DFT results

compound; space group; system; theory; remark; result
rhombohedral MoLi3O3H3; #146; -; vdW-DF; doubtful; hole mass (harmonic mean over directions) 4.044 m_e
hexagonal AlPtFe; #194; -; LAK; -; energy of formation -0.61 eV/atom
rhombohedral Sn2Ir3Sc2; #160; -; r²SCAN; -; volume 18.4 Å³/atom
monoclinic GaIn2As3; #12; -; PBEsol+D3(BJ); doubtful: it includes the strain energy of another functional's geometry; energy of formation -0.04 eV/atom
PrSeCl; P4/nmm; on the lattice of PrTeCl; LC-ωPBE; -; computed band gap 6.46 eV
trigonal ZrMoSeTe3; #156; strained +0.75% in shear between [11-20] and [0001]; HSE; -; computed band gap 0.00 eV
trigonal TiTa2Ge3C6; #156; -; HSE; -; density of states within about 0.4 eV of the Fermi level 0.245 states/eV per atom
orthorhombic PdPtSi; #38; uniaxial strain ∥ [100]: +3%; LDA+SOC; -; density of states within about 0.2 eV of the Fermi level 0.231 states/eV per atom
monoclinic BaCs2Ge2Te4; #12; -; GGA-PBEsol; doubtful; hole mass (harmonic mean over directions) 0.629 m_e
orthorhombic ZnSn2PbTe4; #25; at a pressure of 1 GPa; DFT-LDA; -; computed band gap 0.00 eV
trigonal Sn2BaTe3; #164; P3m1 ordered phase, 33% dissimilar pairs; GLLB-SC; -; hole mass (harmonic mean over directions) 0.238 m_e
monoclinic Cu5Co; #10; -; GGA-PBEsol; -; net moment 0.22 μB/atom
Zr2MoAg; P4/mmm; -; GGA-PBEsol; -; volume 18.7 Å³/atom
tetragonal Ba3AsClBr2; #123; -; GGA-PBEsol; -; mean electron mass 0.36 m_e
trigonal ordered Rb0.5Na0.5AgTe; #164; -; r²SCAN; -; hole mass (harmonic mean over directions) 0.196 m_e
tetragonal FeSc2Mg; #123; (001)-plane biaxial strain: -1%; GGA-PBEsol; -; "density of states within about 0.2 eV of the Fermi level 0.485 states/eV per atom; energy relative to the unstrained cell 1.937 meV/atom; mean in-plane stress, positive in tension -1.395 GPa"